Simulation summary

HSE06 + transition-state theory with a kT/h prefactor run on In dangling-bond defect (two In–As back bonds, one In–O) in the interfacial region of HfO2 on In-terminated InAs(001), 0.3 Å into the InAs from interface 1, the upper cation-terminated (001) face of InAs against HfO2, total charge +1, reaction: In-H → bare In + H in a nearby bond (remark: one path at one site in one model; the bonds that change differ from those named; an end point may not be fully relaxed; not checked against measurements) finished: log10 of the ZPE-corrected reverse rate constant in s⁻¹ at 125 °C = 9.1, log10 of the ZPE-corrected reverse rate constant in s⁻¹ at 400 °C = 10.9
ωB97X-D3(BJ) run on transition state of the gas-phase ligand metathesis of Pt(CH3)2(CO)2 with SiCl(CH3)3 yielding Pt(CH3)Cl(CO)2 and Si(CH3)4, S = 0 pathway finished: length of the forming Si–C bond = 2.20 Å, Mayer bond order of the forming Si-C bond = 0.54
r²SCAN on HSE06 geometries run on 4H-SiC (space group P63mc), iridium at an interstitial site (Ir_i), 4H polytype, charge 0, spin 1/2, about C1 symmetry, nucleus: C with 4 Si at 1.88 to 1.90 Å, 3.01 Å from the atom with the most spin finished: spin-up minus spin-down electron count in the atom's Voronoi cell = 0.029 electrons
rev-vdW-DF2 on r²SCAN+rVV10 geometries run on glassy HfAl2O5, one N2 molecule, at one cell's bottleneck, in a ring of 3 Al, 2 Hf and 5 O atoms, centred 1.62 Å from the nearest atom of the undisturbed glass, closest contact N to O 2.20 Å (remark: not checked against measurements; a learned potential made the glass; bonds of the glass change; for the intact gas, which may also react with the glass) finished: ETS − E_gas for permeation (TS: highest point of the easiest path through the glass, gas: free-gas reference state) = 4.57 eV, Ea for diffusion (highest transition state on the easiest route through the glass vs. the most stable site) = 3.68 eV
DFT-PBEsol run on theta-Al2O3, nickel at an interstitial site (Ni_i), lowest-energy structure on the migration pathway (remark: not checked against measurements) finished: lowest eigenvalue of the elastic dipole tensor in charge state 0 (positive for lattice expansion) = 9.0 eV, intermediate principal elastic dipole component, charge 0 (sign convention: positive = expansive) = 15.8 eV, largest eigenvalue of the defect force-dipole tensor at charge 0 (positive when the defect expands the lattice) = 18.0 eV
DFT-HSE06 run on Ga vacancy near the HfO2/GaN(0001) interface, 0.9 Å into the GaN from interface 1 (Ga-face (0001) GaN against HfO2), site bonded to 3 N + 1 O (remark: one site in one model; the defect moves or rebonds away from this site; includes a wider rearrangement of the stack; not converged with the cell's size; this method missed its lab check; includes rebonding) finished: optical (vertical) defect level for charge +3 → +2, referenced to the valence band edge of GaN = 3.61 eV, lattice relaxation energy following the vertical +3 → +2 transition = 1.75 eV, optical (vertical) defect level for charge +2 → +3, referenced to the valence band edge of GaN = 0.35 eV, lattice relaxation energy following the vertical +2 → +3 transition = 1.51 eV, 1D configuration coordinate offset ΔQ, charge states +3/+2 = 10.3 amu^½ Å
DFT-r2SCAN run on amorphous ternary oxide containing indium and gallium in a mole ratio of 1 to 5, O atom (bonded to 1 In and 2 Ga at 1.83 to 2.10 Å), quenched, defect-free, sample ID 3 (remark: such values missed their lab check; a learned potential made the glass) finished: C_Q (e²qQ/h) of ¹⁷O = 5.55 MHz, ηQ = 0.24
HSE06-D3(BJ)//r²SCAN+rVV10 run on α-AlF3(01-12) at its fivefold-coordinated site, ligand transfer F* + BCl3 → Cl* + BFCl2, which hands Cl to a top Al atom (originally bonded to 5 F; already with 1 Cl in place of as many F), surface unit cell of 1.92 nm² (remark: r2SCAN+rVV10 missed its lab check on barriers; a higher saddle may lie on the way; a more strongly bound state lies off this path; no saddle was found; other bonds change too; the ligand ends on another atom) finished: overall activation barrier including product desorption (maximum energy increase from any state to a subsequent one) = 0.41 eV
LAK ΔSCF on r²SCAN geometries run on amorphous In-Ga oxide (In:Ga = 1:1), Ga atom (with a share of the trapped electrons; neighbours O at 1.86, 1.89 and 1.95 Å; nearest metal In at 2.95 Å; 1.62 Å from the defect) at an O vacancy (charge 0; the missing O was bonded to 2 In and 1 Ga; nearest metals Ga at 1.6 Å, In at 2.0 Å, In at 2.3 Å, In at 3.6 Å and In at 3.7 Å) (remark: not checked against measurements; a learned potential made the glass) finished: Ga 2p core-level binding energy shift relative to the Ga average in the defect-free film = -0.43 eV
harmonic transition-state theory on RPBE//rev-vdW-DF2 run on the reaction HfHCpCl2* → HfHCpCl* + Cl* on Hf/N-terminated HfN(100) finished: log10 of the rate constant of the forward reaction in s⁻¹ at 200 °C = 8.8, log10 of the rate constant of the forward reaction in s⁻¹ at 300 °C = 9.4, log10 of the rate constant of the forward reaction in s⁻¹ at 400 °C = 9.9, log10 kb (s⁻¹ per site, unit coverages) at 300 °C = 7.8
ωB97M-V/SMD//B3LYP-D4 with no outer waters run on the aqueous conversion of [Ca(C2H7O7P2)(H2O)5]⁺ (distorted pentagonal bipyramidal, singlet, ligand bound by 2 phosphoryl O, protonated at alcohol O and phosphoryl O ×3) to [Ca(C2H7O7P2)(H2O)4]⁺ (octahedral, singlet, ligand bound by 2 phosphoryl O, protonated at alcohol O and phosphoryl O ×3), balanced by liquid water; ligand, in any protonation state: 1-hydroxyethane-1,1-diphosphonate (remark: not checked against measurements) finished: standard-state Gibbs free energy change (25 °C) = 8.7 kJ/mol
RPBE//rev-vdW-DF2 run on CH3CH2I* → C2H5* + I* on Ru(0001) with 3.1 nm⁻² of preadsorbed N,N'-dimethylacetamidinate, 1.59 nm² cell, Me-amd: N,N'-dimethylacetamidinate (remark: the reactant is unbound in this method, so this means little) finished: activation energy (Ea) relative to the adsorbed reactant state = 0.41 eV
LAK on r²SCAN geometries run on In-Ga-Zn oxide (amorphous, 1:4:1 metal atomic ratio), O atom (bonded to 2 Ga and 1 Zn; 3.36 Å from the defect) at interstitial H (charge -1; as H on metal; nearest metals In at 1.8 Å, In at 3.0 Å, Ga at 3.1 Å, Ga at 3.2 Å and Ga at 3.2 Å) (remark: such values missed their lab check; a learned potential made the glass; usually not the lowest form at this charge; includes a lasting rearrangement of the glass) finished: C_Q (e²qQ/h) of ¹⁷O = 2.03 MHz
DFT-PBEsol run on β-Si3N4(0001) with 6.0 NH2/nm² and 6.0 NH/nm², band of the rock of NH2 bonded to Si (mixed with the Si-N stretch of NH2 bonded to Si; one mode per cell) at the reacting site after the step N-MoCl4* + NH3 → N-MoCl3(NH2)* + HCl (earlier: MoCl5 binds at N-H and loses Cl as HCl; one surface proton had also moved), 1.5 nm² supercell (remark: not checked against measurements; the product may have lower forms) finished: infrared intensity per cell for polarization perpendicular to the surface = 10 km/mol
DFT-r2SCAN run on amorphous ternary oxide containing indium and gallium in a mole ratio of 2 to 1, O atom (bonded to 2 In and 1 Ga; to 3 In and 1 Ga without the defect; 2.90 Å from the defect) at an O vacancy (charge 0; the missing O was bonded to 2 In and 1 Ga; nearest metals In at 1.7 Å, In at 1.9 Å, Ga at 2.0 Å, In at 3.6 Å and In at 3.8 Å) (remark: such values missed their lab check; a learned potential made the glass) finished: C_Q (e²qQ/h) of ¹⁷O = 3.46 MHz, ηQ = 0.39
harmonic transition-state theory on RPBE//rev-vdW-DF2 run on formation of Ti(CH3)Cl2* and HCl* from Ti(CH3)Cl3* and H* on the Si-terminated (021) surface of C49-TiSi2 (lattice constants a < c < b) (remark: an adsorbed state has a lower form, perhaps behind a barrier; only an estimate, as no saddle converged) finished: log₁₀(k1/s⁻¹), forward step, per site with θ = 1 for each adsorbed reactant, T = 200 °C = -3.3, log₁₀(k1/s⁻¹), forward step, per site with θ = 1 for each adsorbed reactant, T = 300 °C = -0.6, log₁₀(k1/s⁻¹), forward step, per site with θ = 1 for each adsorbed reactant, T = 400 °C = 1.4